When the reaction [C2H2N3]* + HfCp(NMe2)3 → NMe2* + [C2H2N3]Hf(C5H5)(NMe2)2 (HfCp(NMe2)3 = (cyclopentadienyl)tris(dimethylamido)hafnium) at a full inhibitor layer of 1,2,4-triazole (bound by triazole + OH* → C2H2N3* + H2O; 3.4 per nm²) on amorphous SiO2 with 4.1 OH per nm² (1.45 nm² cell, gas at 10 Pa) is calculated with transition-state theory on r2SCAN+rVV10 (remark: not checked against measurements; a higher saddle may lie on the way; an unconfirmed saddle; one patch of a glass that a learned potential made; the slab has a lower form; with estimated vibrations), the Arrhenius E$_a$ of the reaction from the adsorbed state at 250 °C is 0.37 eV, the log10 of the prefactor of the reaction from the adsorbed state in s⁻¹ at 250 °C is 11.2, the log10 of the first-order rate constant for reaction of the adsorbed species, in s⁻¹, at 250 °C is 7.6 and the log10 of the reactive uptake coefficient at 250 °C is -3.8.

We ran DFT-HSE06 on substrate-free 1L-InSe with one adsorbed O atom and found that its ground-state charge for electron chemical potential at midgap is 0.00 e and its only stable charge state is 0.00 e.

We ran ωB97X-D3(BJ) on the saddle point for the gas-phase TaBr$_5$ + HI → TaBr$_4$I + HBr protonolysis reaction (singlet pathway) and found that its magnitude of ν$_{imag}$ is 512 cm-1 and its total Hirshfeld charge of the reactant 1 fragment is -0.04 e.

We ran DFT (LDA) on Mn substituting for Al at the Σ3 (112)[1-10] symmetric tilt grain boundary in CsCl-type RuAl (1.15 solute atoms per nm²) (remark: the functionals differ on the solute's moment) and found that its m_Mn, magnetic moment of the Mn solute is 1.42 μB.

When a Cl atom (bonded to Si; one of 6 alike) of gaseous hexachlorodisilane (Si2Cl6) (isolated molecule) is calculated with r2SCAN on r2SCAN+rVV10 geometries, the ground-state q$_{Bader}$(Cl) is -0.73 e and the Bader atomic charge q(Cl) in the core-hole final state, hole charge counted is 0.03 e.

We ran rev-vdW-DF2 on the reaction PF2* → PF* + F* on Al/Co-terminated CoAl(110) (remark: this method missed its lab check) and found that its intrinsic activation energy of the surface step, from the adsorbed reactant is 0.23 eV.

We ran ωB97M-V//ωB97X-D3(BJ) on the gas-phase dissociative ionization e⁻ + nPrOH → CH2CH2OH + CH3⁺ + 2 e⁻ (parent molecule: 1-propanol) and found that its 0 K thermochemical threshold energy is 13.55 eV.

When the gas-phase ion-pair formation e⁻ + GeHI2 → GeHI⁺ + I⁻ + e⁻ is calculated with CCSD(T)//ωB97X-D3(BJ) (remark: not checked against measurements), the 0 K thermochemical threshold energy is 7.34 eV.